Computed values

formula & symmetry & case & functional & remark & result \\
\hline
L12 VIr3 & - & after r2SCAN structural relaxation & PBEsol + Boltzmann transport with a constant relaxation time & the same calculation in r2SCAN missed its lab check on Hall coefficients for a constant mean free path & ordinary weak-field Hall coefficient at 295 K (negative if electron-like) 3.19 ×10⁻¹⁰ m³/C \\
V3GeC & Cmcm, No. 63 & r²SCAN geometry, a < c < b setting & PBEsol + Boltzmann transport with a constant mean free path & the same calculation in r2SCAN missed its lab check; so anisotropic that a polycrystal's value can lie far from the mean & ordinary weak-field Hall coefficient at 295 K (negative if electron-like) (field along a) -0.753 ×10⁻¹⁰ m³/C; ordinary weak-field Hall coefficient at 295 K (negative if electron-like) (field along b) -0.702 ×10⁻¹⁰ m³/C; ordinary weak-field Hall coefficient at 295 K (negative if electron-like) (field along c) -7.58 ×10⁻¹⁰ m³/C; ordinary weak-field Hall coefficient at 295 K (negative if electron-like) (averaged over directions) -3.01 ×10⁻¹⁰ m³/C \\
PdH & Fm-3m, No. 225 & after r2SCAN structural relaxation & r2SCAN with spin–orbit coupling + Boltzmann transport with a constant mean free path & the same calculation in r2SCAN missed its lab check; the lattice has imaginary phonons at 295 K in one or more functionals & ordinary weak-field Hall coefficient at 295 K (negative if electron-like) -0.252 ×10⁻¹⁰ m³/C \\
ScRh3 & Pm-3m & r2SCAN structure & PBEsol + Boltzmann transport with a constant mean free path & the same calculation in r2SCAN missed its lab check; the mean Hall coefficient's sign depends on the scattering that is assumed & ordinary weak-field Hall coefficient at 295 K (negative if electron-like) -0.243 ×10⁻¹⁰ m³/C \\